First-principles data

formula & system & method & remark & result \\
\hline
Cl-terminated Si(100)-(2×1) (one Cl per dimer atom) & recoil ejection of Cl from the surface, kick 50° from the outward normal at a random open azimuth to the Cl atom, which has 1 Cl-Si bond to the surface and is outermost, 1.18 nm² cell at 0 K, one trajectory after a recoil of 5.899 eV & r2SCAN molecular dynamics & - & site-projected magnetic moment of the Cl (atomic spheres) at 193.04 fs 0.48 μB \\
the reaction W(CH2)(CH3)* → W(CH3)* + CH2* on W(110) & - & RPBE//rev-vdW-DF2 & - & forward activation barrier from the adsorbed reactant 0.35 eV \\
a 6-atom Ni cluster on bare TiN(111), ending in Ti & lowest form found, unreacted with the surface & r2SCAN+rVV10 & this method missed its lab check; the program warned about an electronic state; the slab's magnetism may be an artefact & average adatom–adatom binding energy per atom of the cluster, isolated-adatom reference (positive = attractive) 0.36 eV; energy to remove one atom from the cluster as an isolated adatom 0.59 eV \\
aqueous protolytic equilibrium [Mg(NH2OH)(H2O)5]²⁺ ⇄ [Mg(NH2OH)(OH)(H2O)4]⁺ + H⁺ & ligand, in any protonation state: hydroxylamine & PBE0-D3(BJ)/SMD//B3LYP-D4 with no outer waters and a literature proton hydration energy & the same calculation in ωB97M-V/SMD missed its lab check; the method's mean absolute error on like measurements is 4.1 log units & acid dissociation constant (pKa) at 25 °C 9.1 \\
splitting of Hf(HBr)NBr* into HfNBr* + HBr* on the mixed hafnium/nitrogen-terminated HfN(100) surface & - & RPBE//rev-vdW-DF2 & the program warned about an electronic state; freeing the products takes more than this barrier; a reactant or product has no intact minimum; further bonds break past the saddle & forward activation barrier from the adsorbed reactant 0.14 eV \\
Si30C10O55H30 supercell representing OSG (SiCOH) with 1 terminal methyl per 3 Si & one Cl2 molecule, lowest-energy solute site in one amorphous cell, centred 2.61 Å from the nearest atom of the solute-free host, minimum solute–host separation r(Cl–H) = 2.73 Å & PBE0-D3(BJ) on r2SCAN+rVV10 geometries & not checked against measurements; the glass is a bond-switching model & energy of solution from the gas phase (negative if energetically favourable) -0.46 eV \\
polar o-phase (Pca21) Hf0.5Zr0.5O2 (100) film with 6 layers of metal ions and vacuum on both sides & polar along c, Hf and Zr ordered in alternate layers, after adsorption of 4 H2O on each face of the 26 Å² cell & one-shot HSE06 on r2SCAN+rVV10 orbitals and geometries & not checked against measurements; some molecules are loosely bound and turn easily; sensitive to the arrangement of H; the k-mesh can miss a band edge & electron affinity from the bulk CBM at the positive polar surface 0.58 eV; EA (bulk band edge, negative polar face) 0.84 eV \\
the reaction Ir(acac)2* + O* → Ir(acac)* + CH3C(O)2CHC(CH3)O* on Ir(111) & acac: acetylacetonate & harmonic transition-state theory on r2SCAN+rVV10//rev-vdW-DF2 & the same calculation in rev-vdW-DF2 missed its lab check on barriers; the saddle is only one stage's, and another may be higher; a lower path, on which other bonds change too, may exist; a much lower path may exist; DFT didn't follow the whole path & log10 of the forward rate constant in s⁻¹ at 200 °C, per site at unit coverages -14.1; log10 of the forward rate constant in s⁻¹ at 300 °C, per site at unit coverages -9.3; log10 of the forward rate constant in s⁻¹ at 400 °C, per site at unit coverages -5.9; log10 of the site-normalized backward rate constant in s⁻¹ at unit coverages, 300 °C -9.3 \\
Si(CH3)3* dissociation into Si(CH3)2* and CH3* on Cu(111) & - & r2SCAN+rVV10//rev-vdW-DF2 & the same calculation in rev-vdW-DF2 missed its lab check; only an estimate, as no saddle converged & forward activation barrier from the adsorbed reactant 1.07 eV \\
amorphous InGaZnO_x (In/Ga/Zn molar ratio 1/3/2) & O atom (bonded to 1 In, 1 Ga and 2 Zn; 2.52 Å from the defect) at an O vacancy holding one H (charge -1; as H on metal; the missing O was bonded to 1 In and 2 Ga; nearest metals Ga at 1.5 Å, Ga at 1.7 Å, In at 2.7 Å, Zn at 3.1 Å and In at 3.5 Å) & r2SCAN & such values missed their lab check; a learned potential made the glass; metals trap two of the electrons, and in HSE06 such forms are almost never as stable as charge +1; the sign means little, as η is near 1 & nuclear quadrupole coupling constant C_Q of ¹⁷O 2.52 MHz; electric-field-gradient (EFG) asymmetry η 0.96 \\
clean C54-TiSi2(001) surface & HfCl4 adsorbed on a full inhibitor layer of butylphosphonic acid (bound by BuPO3H2 → PC4H10O3* + H*; 3.8 per nm²), less one molecule per cell,, in-plane cell area 1.57 nm² & r2SCAN+rVV10 & the slab has a lower form & shortest Cl–Ti distance between the molecule and the surface (Cl in the molecule, Ti in the surface) 2.47 Å; closest approach of the molecule's Hf to any inhibitor O atom 2.17 Å; elevation of the precursor's Hf above the highest non-hydrogen atom of the undisturbed layer -4.0 Å; net Bader charge on the adsorbed molecule -0.13 e \\
elementary step SiH3N(CH3)2* → SiH2N(CH3)2* + H* on the Ru/Si-terminated (110) surface of RuSi in the CsCl structure type & - & harmonic transition-state theory on r2SCAN+rVV10//rev-vdW-DF2 & the same calculation in rev-vdW-DF2 missed its lab check on barriers; the saddle has no imaginary mode on a rigid slab; it probably has a faster way to split & log10 k_fwd (s⁻¹) at 200 °C 11.6; log10 k_fwd (s⁻¹) at 300 °C 11.9; log10 k_fwd (s⁻¹) at 400 °C 12.1; log10 of the site-normalized backward rate constant in s⁻¹ at unit coverages, 300 °C 11.1; log10 of the reactive sticking probability at 300 °C 0.0 \\
gaseous Nb(acac)(OEt)4 & from the crystal with space group P21/c, 4 formula units per primitive cell, hypothetical packing copied from the Ta analogue & rev-vdW-DF2 & - & dipole moment μ 3.97 D; Nb-O bond length (avg.) 1.998 Å \\
(2×2)-O/Ru(0001) (0.25 ML, hcp hollow) & C atom (in C10H9Ru; bonded to H, 2 C and Ru, and to Ru of the surface) of the adsorbed product of the step RuCp2 → C10H9Ru* + H* (RuCp2 dissociates at a C-H bond of a ring), surface coverage 0.99 nm⁻² & r2SCAN+rVV10 & the product may have lower forms & C–H bond length 1.09 Å; shortest C-C bond distance 1.43 Å; C-C bond length (max) 1.47 Å; C–Ru bond length 2.17 Å; C–Ru bond length to the surface 2.49 Å; height above the topmost non-hydrogen atom of the adsorbate-free surface 1.3 Å \\
gas-phase dissociative electron attachment e⁻ + InCl(OiPr) → In(OiPr)⁻ + Cl & - & ωB97M-V//ωB97X-D3(BJ) & not checked against measurements & thermochemical threshold at 0 K 1.88 eV \\
clean α-Al2O3(0001) & F atom (bonded to C; one of 4 alike) of intact adsorbed hexafluoroacetylacetone (enol), surface coverage 0.73 nm⁻² & r2SCAN on r2SCAN+rVV10 geometries & at best metastable, as a reacted form is lower; a bond of the surface opens & ground-state q_Bader(F) -0.65 e; F Bader charge (core-hole state, incl. hole charge) 0.07 e; Bader electrons gained by the adsorbate upon core-hole creation (overestimates the charge transfer) 0.14; initial-state F 1s CLS range over like atoms (max − min) 0.10 eV \\
(Gd, F)-codoped ZrO2 in the antipolar Pbca structure (3.12% cation and 1.56% anion substitution, respectively) & no applied stress, one SQS realization with cell contents Zr31GdO63F & HSE06 on r2SCAN+rVV10 geometries & not checked against measurements & E − E_Pca2_1 -6.0 meV per formula unit \\
the gas-phase dissociative electron attachment e⁻ + InMe2(acac) → InMe2 + acac⁻ & acac: acetylacetonato & PBE0-D3(BJ)//ωB97X-D3(BJ) & not checked against measurements & thermochemical threshold at 0 K 1.29 eV \\
a-InGaZnO4 & O atom (bonded to 3 In, 1 Ga and 1 Zn at 1.94 to 2.43 Å), quenched sample no. 6, free of defects & r2SCAN with semicore states & such values missed their lab check; a learned potential made the glass & nuclear quadrupole coupling constant C_Q of ¹⁷O 1.02 MHz \\
Cu2O(100) with 5.6×10¹⁴ cm⁻² bridging OH (copper native oxide model) & reaction Mo(MeCp)(CO)2(NO) → C8H6MoNO3* + H* (by C-H scission; Mo(MeCp)(CO)2(NO) = dicarbonyl(methylcyclopentadienyl)(nitrosyl)molybdenum), in-plane cell area 1.43 nm² & rev-vdW-DF2//r2SCAN+rVV10 & r2SCAN+rVV10 missed its lab check on barriers; a lower path may exist & ETS − EIS, with the adsorbed state as initial state (IS) 1.70 eV; ETS − E(separated reactants) 0.98 eV \\
bare Mo(110) & H2O adsorbed on a full inhibitor layer of ethanol (bound by EtOH → C2H5O* + ½ H2; 5.9 per nm²), 1.54 nm² cell, gas at 10 Pa & transition-state theory on optB88-vdW//r2SCAN+rVV10 & r2SCAN+rVV10 missed its lab check on layers' densities and losses; includes a rearrangement of the surface; the reference surface relaxed to a lower form & log10(equilibrium coverage) of the molecularly adsorbed species at 250 °C, as a fraction of sites and with reactions neglected -7.8 \\
amorphous indium-zinc oxide (1:3 In:Zn) & Zn atom (bonded to 4 O; 3.73 Å from the defect) at an O vacancy holding one H (charge +1; as H on metal; the missing O was bonded to 1 In and 3 Zn; nearest metals Zn at 1.9 Å, Zn at 1.9 Å, Zn at 2.5 Å, In at 2.7 Å and In at 3.3 Å) & HSE06 on r2SCAN geometries & such values missed their lab check; a learned potential made the glass; the structure isn't a minimum in HSE06 & electric quadrupole interaction constant C_Q(⁶⁷Zn) 15.0 MHz \\
CF3CO adsorbed on Rh(111) precovered with 6.0 O per nm² & 1.01 nm² cell & r2SCAN+rVV10//rev-vdW-DF2 & the same calculation in rev-vdW-DF2 missed its lab check on clean surfaces; the slab's lower magnetic state isn't used & E_f (vs. H2O(g), CH4(g), HF(g), H2(g)) 4.04 eV; ΔΔE_ads vs. clean surface (positive = weaker binding) 0.35 eV \\
Ba-substituted perovskite SrTiO3 (4 Ba on Sr sites per 8 formula units) & one quasi-random cell, (001) film at 0% biaxial strain, space group Cc, pseudocubic axes a ≤ b, single domain at 0 K and fixed strain & LDA & the same calculation in r2SCAN+rVV10 missed its lab check; functionals disagree over twofold along one direction; for one orientation of the dopants; the cell is polar, so this may be a frozen ferroelectric's response; omits the quantum motion that keeps real SrTiO3 non-polar & lowest principal value of the static dielectric constant κ 144; intermediate principal value of the static permittivity tensor 320; static dielectric constant εs (largest principal component) 324 \\